{"compound": "Ta", "space_group": "Im-3m", "system": "Os on Ta's site", "method": "r2SCAN meta-GGA", "Bader charge of Os [e]": -1.89, "magnetic moment of Os [μB]": 0, "relaxation volume [Å³]": -5.5, "shortest Os-Ta distance [Å]": 2.80}